Crystal; Symmetry; System; Method; Remark; Result
amorphous indium gallium oxide (In:Ga = 3:1 in atomic ratio) with interstitial oxygen; -; mean over 3 sites with 2 In + 1 Ga around the defect's anion; hybrid DFT (HSE06); "a learned potential made the glass; not checked against measurements; it may sooner change its charge at some sites; a lower hop is often missed"; lowest single-hop barrier (charge -2, the spare oxide ion moves on) 1.02 eV
reaction CHCCHCHCHCC* + O* → CCCHCHCHCC* + OH* on the Rh(100) surface; -; -; harmonic transition-state theory on rev-vdW-DF2; this method missed its lab check on barriers; "log10 k_fwd (s⁻¹ per site, unit coverages) at 200 °C 0.0; log10 k_fwd (s⁻¹ per site, unit coverages) at 300 °C 2.2; log10 k_fwd (s⁻¹ per site, unit coverages) at 400 °C 3.8; log10 of the reverse rate constant in s⁻¹ at 300 °C, per site at unit coverages 4.5"
amorphous oxide of In and Zn in the atomic ratio 5:1; -; "In atom (bonded to 6 O; to 7 O without the defect; 3.50 Å from the defect) at an O vacancy with one H 2.1 Å away (charge -1; as H on metal; the missing O was bonded to 3 In; the metals nearest to the vacant site are In at 1.7 Å, In at 1.8 Å, In at 2.2 Å, In at 3.6 Å and In at 3.9 Å)"; LAK on r²SCAN geometries; "such values missed their lab check, which had only other elements; a learned potential made the glass; the structure isn't a minimum in HSE06; metals trap two of the electrons, and in HSE06 such forms are almost never as stable as charge +1"; indium-115 quadrupolar coupling C_Q 181 MHz
ZrHfO4; #7; Sr atom occupying a Hf lattice site neighboring a Sr atom occupying a Hf lattice site, polar orthorhombic polymorph, (001) planes occupied alternately by hafnium and zirconium, defect with net charge -1, electron spin 1/2 and symmetry close to C1; PBEsol on HSE06 geometries; this charge is never the stable one; "summed spin population Σρ(Hf) -0.01 electrons; summed spin population Σρ(O) 0.99 electrons; summed spin population Σρ(Sr) 0.03 electrons; summed spin population Σρ(Zr) 0.00 electrons"
single adsorbed Ge atom on θ-TaN(0001) bearing a full NH layer at the next N positions; -; -; rev-vdW-DF2; an idealized termination; "adatom–N bond length (shortest) at the lowest-barrier diffusion transition state 1.94 Å; perpendicular height at the transition state for the most favourable hop, referenced to the clean surface's highest atom 0.46 Å; q_Bader at the saddle point of the easiest hop 0.96 e; magnitude of the Hirshfeld atomic spin population N↑ − N↓ of the adatom at the easiest hop's saddle point 0.00 Bohr magnetons"
wurtzite AlN; -; vacancy on the N sublattice neighboring a Ge atom occupying an Al lattice site, total spin moment of 1 μB in the -1 charge state and 0 μB in the -2 charge state, with a metastable structure in the -2 charge state; DD-r²SCAN; "one charge is never the lowest (negative U); a lower electronic state was found; such barriers missed their lab check, and real ones can be far lower"; "classical barrier for electron capture at charge state -1 (configuration-coordinate diagram) 0.00 eV; Marcus-theory energy barrier to electron capture, initial charge -1 0.01 eV"
Ir(cyclo-CCHCHCHCH)(CO)2* → Ir(CO)2* + cyclo-CCHCHCHCH* on Ir(100); -; -; harmonic transition-state theory on r²SCAN+rVV10//rev-vdW-DF2; "the same calculation in rev-vdW-DF2 missed its lab check on barriers; an adsorbate's ring lies on the surface, and has nearly left its metal"; "log10 of the rate constant of the forward reaction in s⁻¹ at 200 °C 4.8; log10 of the rate constant of the forward reaction in s⁻¹ at 300 °C 6.3; log10 of the rate constant of the forward reaction in s⁻¹ at 400 °C 7.3"
the gas-phase dissociation SiCl2(NHtBu) → SiCl2 + NHtBu; -; -; CCSD(T)//ωB97X-D3(BJ); not checked against measurements; bond dissociation energy (BDE) at 0 K 2.55 eV
gas-phase ion-pair formation e⁻ + BMe2(OSiMe3) → BMe2⁺ + OSiMe3⁻ + e⁻; -; -; CCSD(T)//ωB97X-D3(BJ); not checked against measurements; thermodynamic energy threshold E_thr at 0 K 9.52 eV
amorphous InGaZnO_x (In/Ga/Zn molar ratio 2/3/1); -; "O atom (bonded to 3 Ga and 1 Zn; to 1 In and 3 Ga without the defect; 3.01 Å from the defect) at interstitial H (charge -1; as a hydroxyl; nearest metals Ga at 2.3 Å, Ga at 2.4 Å, In at 2.7 Å, In at 2.8 Å and In at 3.0 Å)"; LAK on r²SCAN geometries; "such values missed their lab check; a learned potential made the glass; metals trap two of the electrons, and in HSE06 such forms are almost never as stable as charge +1; includes a lasting rearrangement of the glass"; ¹⁷O quadrupole coupling constant (C_Q) 1.97 MHz
reaction MoCp(CO)2(NO)* + O* → Mo(cyclo[CCHCHCHCH])(CO)2(NO)* + OH* on Mo(321); -; -; harmonic transition-state theory on optB88-vdW//rev-vdW-DF2; "the same calculation in rev-vdW-DF2 missed its lab check on barriers; an adsorbate's ring lies on the surface, and has nearly left its metal"; log10 of the reverse rate constant in s⁻¹ at 300 °C, per site at unit coverages -1.7
hydroxylated α-Al2O3(0001) surface with 15.3 bridging OH groups per nm²; -; band of the O-H stretch of hydrogen-bonded OH bonded to Hf (one mode per cell) at the reacting site after the step O-H* + O-Hf(OH)3* → (O)2Hf(OH)2* + H2O (earlier: HfCl4 binds at O-H and loses Cl as HCl, then H2O replaces the grafted group's Cl with OH, releasing HCl (three times)), slab model with a cell area of 1.4 nm²; DFT (PBEsol); "not checked against measurements; the product may have lower forms; rough, from few k-points"; I_IR per cell (in-plane, x + y) 280 km/mol
hydroxylated rutile SnO2(110) with 4.7 terminal and 4.7 bridging OH per nm²; -; Zn atom (bonded to 5 O and Sn of the surface) of the adsorbed product of the step O-H* + O-ZnEt* → (O)2Zn* + C2H6 (earlier: ZnEt2 binds at O-H and loses Et as C2H6), adsorbed at a surface density of 0.78 × 10¹⁴ per cm²; r²SCAN ΔSCF on r²SCAN+rVV10 geometries; "not checked against measurements; the product may have lower forms"; "Zn 2p3/2 core-level shift vs. Zn bonded to 2 C in gas-phase diethylzinc -0.55 eV; initial-state part of the Zn 2p3/2 shift (relative to Zn bonded to 2 C in gaseous ZnEt2) -0.19 eV; final-state (screening) part of the Zn 2p3/2 shift (relative to Zn bonded to 2 C in gaseous ZnEt2) -0.36 eV"
2L ZnCl2 (CdI2-type) in antiparallel AbC AcB stacking; -; stacking listed bottom to top, anions in uppercase; optB86b-vdW; not checked against measurements; "interlayer distance between facing atomic planes 3.083 Å; electrostatic potential jump from the vacuum below to the vacuum above 1.6 mV; ω_shear (rigid layers) 17.1 cm-1; rigid-layer LBM frequency 36.7 cm-1; atom-averaged electrostatic potential of the upper layer minus that of the lower layer 1.6 mV"
zinc interstitial in amorphous Ni50Ta50; -; geometry-optimized from the largest cavities, site average; PBEsol on r²SCAN geometries; "the same calculation in r2SCAN missed its lab check; a learned potential made the glass; single hops understate the barrier to diffusion"; migration barrier of the lowest-energy single hop, relative to its starting site 1.19 eV
ZrSiO4; I41/amd; vacancy of Si, net spin 1 μB at charge -1 and 0 μB at charge -2, in a metastable form at charge -2; HISS; "one charge is never the lowest (negative U); one vibration describes it poorly; such barriers missed their lab check, and real ones can be far lower"; "classical barrier for electron capture at charge state -1 (configuration-coordinate diagram) 0.43 eV; Marcus-theory energy barrier to electron capture, initial charge -1 0.08 eV; ΔE_b for hole capture, q = -2 (classical, from potential energy curves along the configuration coordinate) 1.64 eV; hole capture barrier from Marcus theory (initial charge state -2) 0.66 eV"
initially bare amorphous HfO2, then modified (O replaced by 2 Cl: 7.5 per nm²); -; recoil ejection of HfCl3 from the surface, kick along the outward normal to the group HfCl3 as a whole, which has 3 Hf-Cl bonds to the surface and whose Hf lies 1.39 Å below the highest atom, 1.19 nm² cell at 0 K, one trajectory after a recoil of 4.456 eV; r²SCAN molecular dynamics; a learned potential made the glass; "polar emission angle of HfCl4 on clearing the surface 37 deg; E_trans,∥(HfCl4) on clearing the surface 0.54 eV; rovibrational kinetic energy of HfCl4 as it clears the surface 0.08 eV; slab kinetic energy at the moment of HfCl4 escape 0.61 eV; largest displacement of any substrate atom when the HfCl4 fragment breaks free of the surface 4.55 Å"
cyclo[CH(SiI)CHCHCHCH] adsorbed on Mo/Si-terminated tetragonal MoSi2(110); -; -; rev-vdW-DF2; "this method missed its lab check; some starts fell apart, so it may be short-lived"; formation energy with HI(g), SiH4(g), CH4(g) and H2(g) as reference species 2.59 eV
amorphous oxide of In and Zn in the atomic ratio 1:5; -; Zn atom (bonded to 4 O at 1.92 to 1.98 Å), no defects, quench #4; HSE06 on r²SCAN geometries; "such values missed their lab check; a learned potential made the glass; the sign means little, as η is near 1"; electric quadrupole interaction constant C_Q(⁶⁷Zn) 21.2 MHz
initially unpassivated niobium (110) surface with nitrogen adsorbed to an areal density of 9.8 atoms/nm²; -; in-plane supercell area: 0.92 nm2; r²SCAN+rVV10; "a rebuilt layer, which a real surface needn't reach; from a provisional projection"; "pre-modification mean ICOHP of the Nb-Nb back bonds that survive, at surface Nb that becomes bonded to 1 added N -1.86 eV; average back-bond ICOHP to Nb after surface modification (unbroken bonds, surface Nb with 1 added N) -1.59 eV"
amorphous InGaZnO_x (In/Ga/Zn molar ratio 3/2/1); -; "O atom (bonded to 2 In, 1 Ga and 1 Zn; to 1 In, 1 Ga and 1 Zn without the defect; 2.43 Å from the defect) at interstitial H (charge -1; as H on metal; nearest metals In at 1.9 Å, In at 1.9 Å, Zn at 2.3 Å, In at 2.7 Å and Ga at 3.3 Å)"; DFT (r2SCAN); "such values missed their lab check; a learned potential made the glass; usually not the lowest form at this charge"; "¹⁷O quadrupole coupling constant (C_Q) -2.42 MHz; quadrupolar asymmetry parameter η_Q 0.86"
SiH2Cl2 adsorbate on β-phase Si3N4(0001) with 6.0 Cl and 6.0 NH per nm²; -; adsorbed as the whole molecule, 0.67 per square nanometre; r²SCAN+rVV10; -; "deformation energy of the substrate 0.00 eV; E_def(adsorbate) 0.00 eV; interaction energy (E_int) of the distorted fragments, adsorbate and surface -0.24 eV; nonlocal correlation contribution to the adsorption energy (dispersion) -0.18 eV; zero-point energy change upon adsorption (ΔZPE) 0.01 eV; largest harmonic wavenumber of the adsorbed species 2278 cm-1"
Si(110) with a monolayer of H in on-top sites (one per top-layer Si); -; recoil ejection of H from the surface, highest-lying H (1 H-Si bond to the surface) kicked 25° from the outward normal at a random open azimuth, 1.25 nm² in-plane cell, 0 K; DFT (r2SCAN); Bader's method divides the host's own bonds unreliably; average Bader charge on the bonded Si neighbours prior to recoil 0.54 e
Ru(Me-amd)2 adsorbed on Al/Ru-terminated RuAl(110); -; Me-amd: N,N'-dimethylacetamidinate; optB88-vdW//rev-vdW-DF2; the same calculation in rev-vdW-DF2 missed its lab check; formation energy (reference phases: Ru(s), CH4(g), NH3(g), H2(g)) 6.25 eV